Calculated properties

- Σ15 (5-12)[11-2] symmetric tilt grain boundary in rock-salt TiN: r2SCAN + Landauer transport (remark: this method missed its lab check on pure metals' clean boundaries) specific resistance 2.37 fΩ m², mean reflection coefficient for electrons 74.4 %, Landauer conductance per unit area 0.3135 ×10¹⁵ S/m²
- the Pt-rich antiphase boundary on (1 1 1) with displacement vector 1/2[1 0 0] in fluorite PtAl2: r²SCAN (remark: not checked against measurements) APBE at the chemical potential of elemental Al 0.585 J m-2
- displacement of one H2O from [Zn(H2O)6]²⁺(aq) by C4H4O6²⁻(aq) to form [Zn(C4H4O6)(H2O)5](aq), ligand, in any protonation state: L-tartrate: LC-ωPBE-D3(BJ)/SMD//B3LYP-D4 with no outer waters (remark: the same calculation in ωB97M-V/SMD missed its lab check; the method's mean absolute error on like measurements is 8.8 log units) log K for binding at 25 °C 7.8
- O-precovered Ru(0001) (0.25 ML, hcp sites, 2×2), C atom (bonded to 3 H and O) of intact adsorbed MeOH, at a coverage of 0.99/nm²: r2SCAN on r2SCAN+rVV10 geometries Bader atomic charge q(C) in the electronic ground state 0.44 e, Bader charge on core-ionised C, counting the hole's positive charge -0.65 e, number of electrons gained by the adsorbate on core-hole formation from Bader analysis, which overestimates the charge transfer 0.34
- clean, flat face-centered cubic Cu(221) surface, 1×1 surface unit cell: PBEsol + Boltzmann transport (remark: the same calculation in r2SCAN missed its lab check) surface diffuseness 1 − p (0 = fully specular) 0.326, resistivity increase due to surface scattering times film thickness, per surface, for thick films, averaged over the direction of current flow 3.98 μΩ cm nm, surface-scattering contribution to the resistivity–thickness product per surface, thick-film limit, current along [1-10] 1.69 μΩ cm nm, surface-scattering contribution to the resistivity–thickness product per surface, thick-film limit, current along [11-4] 6.28 μΩ cm nm, surface diffuseness 1 − p of the unrelaxed structure (0 = fully specular) 0.324, slope of film resistivity versus inverse thickness per surface, thick-film limit, if surface scattering were fully diffuse 12.21 μΩ cm nm
- HI adsorbed on Ni-terminated δ-Ni2Si(100) (axes b < a < c): rev-vdW-DF2 (remark: this method missed its lab check) adsorption energy (negative values indicate binding) -0.76 eV
- Mg-Nb co-doped h-BN-like GaN (4.17% Mg, 2.08% Nb of cation sites), constrained to be planar, zero pressure, one Ga45Mg2NbN48 SQS: r²SCAN (remark: not checked against measurements) E − Ewz 437.3 meV per formula unit
- NbPt3 in P21/m, r2SCAN structure, axes a < b < c: HSE06 resistivity × mean free path (constant MFP, based on direction-averaged conductivity) 26.5 ×10⁻¹⁶ Ω m²
- WCl2Br + Br⁻ channel of DEA to gaseous WCl2Br2: CCSD(T)//ωB97X-D3(BJ) (remark: not checked against measurements) thermodynamic threshold (T = 0 K) -0.11 eV
- non-crystalline InGaZnO4 formed by cooling at 270 kelvin per picosecond, O atom (bonded to 3 In and 1 Zn; 3.80 Å from the defect) at an O vacancy (charge +2; the missing O was bonded to 3 In and 1 Zn; nearest metals In at 1.8 Å, Zn at 2.2 Å, In at 2.4 Å, In at 2.6 Å and Zn at 3.3 Å): HSE06 on r2SCAN geometries (remark: such values missed their lab check; a learned potential made the glass; includes a lasting rearrangement of the glass) C_Q (e²qQ/h) of ¹⁷O 2.12 MHz
- bare Si(100), with buckled dimers (p(2×2)), Xe atom (no bond to the surface) of reacted XeF2 (split into Xe (with no bond to the surface) and 2 × F (on Si)), coverage 0.85 per nm²: HSE06 ΔSCF on r2SCAN+rVV10 geometries (remark: its lab check passed, but had no case like this; other products may be lower) BE(Xe 3d5/2) relative to E_vac of the surface prior to adsorption (single-line experimental calibration) 675.35 eV
- Zr(OH)4(H2O)2 + C3H7NO2 = Zr(C3H6NO2)(OH)3(H2O) + 2 H2O (aqueous), ligand, in any protonation state: L-alaninate: r2SCAN-D4/SMD//B3LYP-D4 with 12 explicit outer waters (remark: not checked against measurements, and ωB97M-V/SMD's mean absolute error on binding constants is 1.8 log units) log K at 25 °C 0.6
- clean Mo(110) surface, reaction Ru(tmm)(CO)3 → Ru(tmm)(CO)2* + CO* (Ru(tmm)(CO)3 = tricarbonyl(trimethylenemethane)ruthenium) at a full inhibitor layer of acetic acid (bound by AcOH → C2H3O* + O* + ½ H2; 3.9 per nm²), less one molecule per cell,, cell footprint 1.54 nm²: r2SCAN+rVV10 (remark: not checked against measurements; the inhibitors move aside, over an unknown barrier) reaction energy with the products still adsorbed, referenced to the separated reactants -1.22 eV
- reaction Ir(CH2CHCH2)2(CH2CCH2)* → Ir(CH2CHCH2)2* + CH2CCH2* on Si-terminated IrSi(011) (axes b < a < c): rev-vdW-DF2 (remark: this method puts whole depositions too far uphill) ΔE_rxn (species adsorbed separately) 0.00 eV
- amorphous Si3N4 with 4.3 NH2 and 4.3 NH per nm², carrying the product of Ru(tmm)(CO)3 → Ru(tmm)(CO)2* + CO, H2 adsorbed, 1.16 nm² cell, gas at 10 Pa: transition-state theory on optB88-vdW//r2SCAN+rVV10 (remark: not checked against measurements; one patch of a glass that a learned potential made; the slab has a lower form) log₁₀ of the equilibrium fractional surface coverage of the undissociated molecule at 250 °C, reactions excluded -7.6
- clean Si-Co-Si trilayer-terminated CoSi2(111), C atom (bonded to 3 H and C) of intact adsorbed Pt(MeCp)Me3, at a coverage of 0.91/nm²: r2SCAN on r2SCAN+rVV10 geometries Bader atomic charge q(C) in the electronic ground state 0.03 e, Bader charge on core-ionised C, counting the hole's positive charge -1.14 e, number of electrons gained by the adsorbate on core-hole formation from Bader analysis, which overestimates the charge transfer 0.43